Simulation summary

Task: estimate the r²SCAN shifted to the HSE06 gap result for tetragonal Au₃O₂Rb₇ [I4/mmm, no. 139].
Answer: static index of refraction (electronic only) 2.00, high-frequency dielectric constant 4.01, refractive index at 589 nm 2.06, static electronic birefringence 0.081, birefringence Δn at 589 nm 0.322 and lowest photon energy with direct absorption coefficient α_dir ≥ 1 μm⁻¹ 1.27 eV

Q: What does r2SCAN meta-GGA give for GdTaO4 [P2/c]?
A: The effective mass of electrons at an angle of 35° to the crystallographic c axis is 1.4 m_0, the electron effective mass m_e* along the b direction is 3.2 m_0 and the conduction-band effective mass 35° off the bc-plane normal is 4.9 m_0.

Task: estimate the r2SCAN meta-GGA result for TiNb2Al2 [P4/mbm].
Answer: absorption cross section per unit volume of a small sphere in water from 400 to 700 nm 13 μm²/μm³ and absorption cross section per unit volume of a small sphere in water from 700 to 1350 nm 6.3 μm²/μm³

Task: estimate the r²SCAN+rVV10 result for LaYC [Pmmn].
Answer: imaginary part of the dielectric constant due to interband transitions at 3 eV 11 and imaginary part of the dielectric constant due to interband transitions at 5 eV 5.2

Task: estimate the r2SCAN meta-GGA result for cubic In₇Pt₃ [Im3̄m, no. 229].
Answer: imaginary part of the dielectric constant due to interband transitions at 0.5 eV 30, imaginary part of the dielectric constant due to interband transitions at 0.75 eV 31, imaginary part of the dielectric constant due to interband transitions at 1 eV 31, imaginary part of the dielectric constant due to interband transitions at 1.25 eV 33, imaginary part of the dielectric constant due to interband transitions at 1.5 eV 28 and imaginary part of the dielectric constant due to interband transitions at 2 eV 25

Task: estimate the HSE06 hybrid DFT result for orthorhombic CCa₂F₂O₃ [Pbcn, no. 60].
Answer: computed band gap 7.4 eV

Q: What does r2SCAN meta-GGA give for orthorhombic CoCuZr [Cmcm, no. 63]?
A: The net magnetization is 0.0 μ_B/atom.

Q: What does r²SCAN+rVV10 shifted to the HSE06 gap give for KCuAl2Cl8 [R-3]?
A: The n_o(589 nm) is 1.73 and the n (E ∥ c, λ = 589 nm) is 1.72.

Task: estimate the r2SCAN meta-GGA result for orthorhombic magnesium tellurite [Pnma, no. 62].
Answer: NN Te–O separation 1.89 angstrom and NN Mg–O separation 2.08 angstrom

Task: estimate the r²SCAN+rVV10 result for C13H14N4O5 [P-1].
Answer: N 2p electron count per atom (filled states) 2.6 and normalized first moment of the occupied N 2p projected density of states about the VBM -6.63 eV

Task: estimate the r2SCAN meta-GGA result for La2In8Sn [P4/mmm].
Answer: absorption cross section per unit volume of a small sphere in water from 400 to 700 nm 14 μm²/μm³ and absorption cross section per unit volume of a small sphere in water from 700 to 1350 nm 3.0 μm²/μm³

Task: estimate the r2SCAN meta-GGA result for tetragonal AlGe₄La₂Zn₃ [P4̄m2, no. 115].
Answer: absolute value of the nuclear quadrupole coupling constant of aluminum 7.29 MHz and Al NQR frequency ν_NQR (highest line) 2.19 MHz

Q: What does r²SCAN+rVV10 give for triclinic C₁₂H₉ClMnN₈ [P1̄, no. 2]?
A: The m_e* is 9.30 m_0.

Task: estimate the r2SCAN meta-GGA result for tetragonal AlCa₂Rh₃Si₄ [P4̄m2, no. 115].
Answer: incompressibility 124 GPa

Task: estimate the r2SCAN meta-GGA result for tetragonal CuGaGe₂La [I4̄m2, no. 119].
Answer: real part of the relative permittivity at 633 nm -1.6 and dielectric loss factor ε″ at 633 nm wavelength 25

Task: estimate the r²SCAN+SOC result for tetragonal AuCrCuMn [I4̄m2, no. 119].
Answer: MAE density 2.72 MJ/m³ and MAE 0.49 meV per magnetic atom

Task: estimate the r2SCAN meta-GGA result for Rh2CrGe [I4/mmm].
Answer: incompressibility 213 GPa

Q: What does r2SCAN meta-GGA give for orthorhombic Al₅MnRh₆ [Cmmm, no. 65]?
A: The 11 component of the elastic stiffness tensor in Voigt notation is 366 GPa, the 12 component of the elastic stiffness tensor in Voigt notation is 122 GPa, the 13 component of the elastic stiffness tensor in Voigt notation is 138 GPa, the 22 component of the elastic stiffness tensor in Voigt notation is 368 GPa, the 23 component of the elastic stiffness tensor in Voigt notation is 136 GPa and the 33 component of the elastic stiffness tensor in Voigt notation is 352 GPa.

Q: What does r²SCAN+rVV10 give for cubic La₆NOSn₂ [Fm3̄m, no. 225]?
A: The V_zz(N) is 0.00 ×10²¹ V/m².

Task: estimate the r2SCAN meta-GGA result for orthorhombic Cu₄Er₃Ge₄ [Immm, no. 71].
Answer: incompressibility 112 GPa

Task: estimate the r²SCAN+U shifted to the HSE06 gap result for trigonal K₃O₈Si₂U [P3̄m1, no. 164].
Answer: lowest photon energy with direct absorption coefficient α_dir ≥ 1 μm⁻¹ 4.13 eV, computed onset energy in excess of the band gap E_g 0.13 eV, lowest photon energy with direct absorption coefficient α_dir ≥ 10 μm⁻¹ 4.22 eV, α_dir(589 nm) 0.00 per μm and ideal solar cell efficiency η (thickness L = 0.5 μm, direct absorption) 0.0 %

Task: estimate the r2SCAN meta-GGA result for orthorhombic Ga₄In₂Mg [Cmmm, no. 65].
Answer: V/N 20 Å^3/atom

Task: estimate the r²SCAN+rVV10 shifted to the HSE06 gap result for orthorhombic Cl₂DyGdS₂ [Pmm2, no. 25] (remark: 4f levels left out).
Answer: lowest photon energy with direct absorption coefficient α_dir ≥ 1 μm⁻¹ 3.91 eV, computed onset energy in excess of the band gap E_g 0.12 eV, lowest photon energy with direct absorption coefficient α_dir ≥ 10 μm⁻¹ 4.25 eV, α_dir(589 nm) 0.00 per μm and ideal solar cell efficiency η (thickness L = 0.5 μm, direct absorption) 0.1 %

Q: What does r²SCAN+rVV10 give for orthorhombic Ba₃Pd₂Sb₃ [Cmcm, no. 63]?
A: The N_5d(E_F) of Ba in states/(eV·Ba atom) is 0.13, the N_4d(E_F) of Pd in states/(eV·Pd atom) is 0.20, the N_5s(E_F) of Sb in states/(eV·Sb atom) is 0.009 and the N_5p(E_F) of Sb in states/(eV·Sb atom) is 0.30.